Computed values

Crystal; Space group; Case; Functional; Remark; Result
Au3Ag; #25; at 3 GPa; DFT (r2SCAN); without LO-TO splitting; top zone-centre optical mode 158 cm^-1
ordered Pd4Te0.5S0.5; #81; -2.4% biaxial strain in the (001) plane, other dimensions held; DFT (r2SCAN); -; "mean nearest-neighbor separation 2.396 Å; minimum first-shell coordination distance d_min of S 2.360 Å; longest S–X distance (X = first-shell neighbor) 2.408 Å"
Ta3CrMo2Co3Pt3; #2; -; DFT (PBEsol); -; incompressibility 264 GPa
Zn6SeS5; #189; -; DFT-LDA; -; volume 15.9 Å³ per atom
NbIr2; #139; -; BLYP; -; "D(E) averaged from about 0.2 eV below to about 0.2 eV above EF 1.529 states/eV per atom; mean Fermi velocity ⟨vF⟩ 2.477 10⁵ m/s"
CaZnSn; #12; -; hybrid DFT (HSE06); -; theoretical band gap Eg 0.00 eV
Rb2MnCl5Br; #107; -; SCAN+rVV10; doubtful; harmonic average of the effective mass of holes over crystal directions 1.476 m_e
Si6GeCSn4; #5; -; DFT (PBEsol); -; "D(E) averaged from about 0.4 eV below to about 0.4 eV above EF 0.160 states/eV per atom; maximum zone-centre vibrational frequency of the computational cell 582.2 cm^-1; excess enthalpy over a mechanical mixture of Imm2 Si3GeSn2 and Imm2 Si3CSn2 -26.91 meV per atom"
Sc3NiCu2; Cmmm; -; DFT (r2SCAN); -; formation energy from the elements -0.35 eV per atom
H4PbNCl3; R3; at 12 GPa; DFT (r2SCAN); -; volume 14.1 Å³ per atom
Ga2Te2Se; #109; -; vdW-DF3-opt2; -; formation energy from the elements -0.28 eV per atom
MgHgZn3Se5; #160; -; PET-MAD-S 1.6 (machine-learned potential); -; "lowest optical phonon frequency at Γ (imaginary shown as negative) 24.03 cm^-1; average lattice thermal conductivity at 300 K 2.316 W/m-K; lattice thermal conductivity κ⊥ (normal to c) at 300 K 3.167 W/m-K; κL,c(300 K) 0.613 W/m-K; Tr(κL)/3 at 300 K with zero isotopic mass variance 2.418 W/m-K"
Mg2C3; #12; -; hybrid DFT (HSE06); -; theoretical band gap Eg 2.35 eV
Ta5ZrC3; P3m1; -; DFT (r2SCAN); -; volume 14.3 Å³ per atom
Nb2GaC; R3m; -; DFT (r2SCAN); -; resistivity ρ at 300 K 20.5 μΩ-cm
ScPdSi; #189; -; MACE-MPA-0 (machine-learned potential); -; "Voigt–Reuss–Hill shear modulus 66.27 GPa; Young's modulus E in the Hill approximation 168.3 GPa; elastic stiffness c11 199.9 GPa; elastic stiffness c12 68.13 GPa; elastic stiffness c13 96.12 GPa; elastic stiffness c33 176.2 GPa"